Simulation summary

r2SCAN gives an O atom (bonded to 1 In and 2 Ga; 3.31 Å from the defect) at an O vacancy with one H 2.8 Å away (charge -1; as H on metal; the missing O was bonded to 3 Ga; the metals nearest to the vacant site are Ga at 1.5 Å, Ga at 1.7 Å, Ga at 2.2 Å, Ga at 3.2 Å and Ga at 3.3 Å) in amorphous InGaO_x (In/Ga = 1/5) (remark: such values missed their lab check; a learned potential made the glass; metals trap two of the electrons, and in HSE06 such forms are almost never as stable as charge +1) a quadrupole coupling C_Q of ¹⁷O of 6.62 MHz and a field-gradient asymmetry η of 0.26.
HSE06 predicts that Lu on Hf's site next to Sn on Hf's site in monoclinic HfO2 [P21/c] (charge +1, spin 1, about C1 symmetry, nucleus: O with 2 Hf at 2.12 to 2.21 Å and 1 Lu at 2.23 Å, with the most spin) has a net p spin on the atom (in its PAW sphere) of 0.636 electrons.
DD-PBE0 gives substitutional F at the O site in a-InGaZnO with In:Ga:Zn = 3:1:2 (remark: a learned potential made the glass; not checked against measurements; some sites trap no further electrons; some of its traps are shallow in r2SCAN, and may ionise in a larger cell) a standard deviation over sites of the transition level (+1/-1) of 0.40 eV.
RPBE gives Ti segregant at the N-terminated Rh(111)/WC-type TaN(0001) coincidence interface (areal solute density 1/1.00 nm⁻², commensurate 16:13 surface cells, θ = 13.9°, ε(TaN) = 1.5%, 1.5%) (remark: not checked against measurements; an idealized interface, with no sites tried inside the TaN) a segregation energy from a substitutional site in bulk Rh (negative if bound) (most stable site) of -1.09 eV.
HSE06 predicts that the Y-Al pair (Y(Zr)–Al(Zr)) in HfZrO4 [Pc, no. 7] (atomically ordered alloy, global-minimum geometry for each charge state q) (remark: not checked against measurements) has a relaxation volume (charge 0) of 6.3 Å³, a slope of the formation energy with tensile biaxial strain in the (001) plane (charge 0) of -72 meV/% and a slope of the formation energy with tensile strain under uniaxial stress along [100] (charge 0) of -14 meV/%.
r2SCAN predicts that vacancy-mediated migration of Bi in Ru2Al3 [I4/mmm, no. 139] (occupying the Al lattice site, associated with a missing Al atom) has a Bader charge of Bi (in the lowest state) of 0.28 e, a magnetic moment of Bi (in the lowest state) of 0 μB, a relaxation volume (in the lowest state) of 4.2 Å³, a shortest Bi-Ru distance (in the lowest state) of 2.64 Å and a shortest Bi-Al distance (in the lowest state) of 2.99 Å.
rev-vdW-DF2 predicts that CF3 adsorbed on the Rh(100) surface has a shortest bond from adsorbate C to surface Rh of 2.04 Å and a longest F-C bond length within the adsorbate of 1.38 Å.
harmonic transition-state theory on optB88-vdW//rev-vdW-DF2 gives the reaction Zr(C2H5)CpCl2* + H* → ZrCpCl2* + C2H6* on Al-terminated D023-ZrAl3(110) (remark: the same calculation in rev-vdW-DF2 missed its lab check on barriers; the barrier may be far too high, as the path may not begin at the reactant's lowest pose; the path may not begin at the reactant's pose) a log10 of the backward rate constant in s⁻¹ (300 °C, per site at unit coverages) of -1.1.
r2SCAN+rVV10 predicts that the reaction CoCp2 → Co(C5H5)* + C5H5* (dissociative adsorption) on bare W(110) (1.13 nm² cell) has a zero-point correction to the reaction energy (from the separated reactants to the product) of -0.08 eV.
LAK with a full core hole on r2SCAN geometries predicts that an O atom (neighbours Zn at 1.97 Å (which has 4 O), Zn at 2.01 Å (4 O), In at 2.15 Å (6 O), Zn at 2.20 Å (4 O); 3.18 Å from the defect) at an O vacancy (charge 0; the missing O was bonded to 2 In and 2 Zn; nearest metals In at 1.7 Å, Zn at 2.1 Å, Zn at 2.4 Å, In at 2.6 Å and Zn at 3.2 Å) in amorphous InZnO_x (In/Zn = 1/2) (spectrum broadened by 1 eV, photon energies calibrated using the experimental ZnO peak) (remark: such values missed their lab check; a learned potential made the glass; it may ionize in a larger cell) has an onset of the O K-edge absorption (where the cross-section reaches 0.25 Mb) of 531.48 eV, a centroid of the O K-edge absorption (over 528 to 548 eV) of 538.43 eV, a peak energy of the O K-edge absorption (1st of 4 peaks) of 533.0 eV, a peak energy of the O K-edge absorption (2nd of 4 peaks) of 536.6 eV, a peak energy of the O K-edge absorption (3rd of 4 peaks) of 539.0 eV and a peak energy of the O K-edge absorption (4th of 4 peaks) of 543.9 eV.
r2SCAN+rVV10//rev-vdW-DF2 predicts that TiCp2 adsorbed on Si-terminated C49-TiSi2(021) (axes a < c < b) (remark: the same calculation in rev-vdW-DF2 missed its lab check; the surface itself rearranges) has a formation energy (against Ti(s), CH4(g) and H2(g)) of 9.91 eV.
r2SCAN+rVV10 gives rs-Al0.75Sc0.25N with 4.17 cation% Mg and 4.17 cation% Si (zero pressure, one Al32Sc12Si2Mg2N48 SQS) (remark: this method missed its lab check) an energy relative to the wurtzite phase of 172.0 meV per formula unit.
r2SCAN+rVV10 on rescaled PBEsol geometries predicts that the non-close-packed step running along [11-2] on the (111) surface of CoSi2 (CaF2-type, no reconstruction, vicinal (597) with 13.2 Å wide terraces ending in a complete Si-Co-Si trilayer, step one trilayer high, lowest-energy edge (PBEsol, mid-range μ), minimum edge CN = 5 on Si, +1 Si per period vs. bulk plus terraces) (remark: rough, as it depends on the slab's thickness; such dipoles came out smaller than the few measured ones) has a step dipole moment per period (positive if it lowers the work function) of 0.328 D.
harmonic transition-state theory on RPBE//rev-vdW-DF2 predicts that the reaction W(cyclo[CCHCHCHCHCH])* → W* + cyclo[CCHCHCHCHCH]* on Si-terminated tetragonal WSi2(112) precovered with 14.5 Si per nm² (surface cell area 1.24 nm²) (remark: the surface itself rearranges; the layer rearranges into a higher form than its reference, and a lower one may exist; the search may have missed a lower arrangement of the layer) has a log10 of the forward rate constant in s⁻¹ (200 °C) of 8.7, a log10 of the forward rate constant in s⁻¹ (300 °C) of 9.6 and a log10 of the forward rate constant in s⁻¹ (400 °C) of 10.3.
rev-vdW-DF2 predicts that SiH2I adsorbed on Si-terminated IrSi(011) (b < a < c) precovered with 8.9 Cl nm⁻² (surface cell area 1.57 nm²) (remark: this method missed its lab check on clean surfaces) has a formation energy (against SiH4(g), HI(g) and H2(g)) of -2.21 eV.
LAK on r2SCAN geometries predicts that an O atom (bonded to 3 In and 1 Zn; to 4 In without the defect; 3.82 Å from the defect) at an O vacancy holding two H (charge +2; as one H on metal and a hydroxyl; the missing O was bonded to 3 In; nearest metals In at 1.9 Å, In at 2.3 Å, In at 2.7 Å, Zn at 3.3 Å and Zn at 3.4 Å) in amorphous InZnO_x (In/Zn = 1/1) (remark: such values missed their lab check; a learned potential made the glass; includes a lasting rearrangement of the glass) has a quadrupole coupling C_Q of ¹⁷O of 4.95 MHz.